Calculated properties

RbNa2As (Pmmn) | r2SCAN+rVV10 | net spin moment 0.00 μB per atom
Mg5TeSe3S (Cm) | HSE06+D3 | net spin moment 0.00 μB per atom
CoNiSi (Pnma) | DFT-r2SCAN (remark: the magnetic order is undecided) | net spin moment 0.00 μB per atom
Na2Mg5Al18O32F2 (R-3m) | DFT-r2SCAN | net spin moment 0.00 μB per atom